DFT results

HfS₂Se₂V, isolated sheet by r2SCAN -> density of states within about 0.4 eV of the Fermi level 0.372 states/eV per atom, spin polarisation near the Fermi level 78.11 %, largest spin moment on one atom 1.350 μB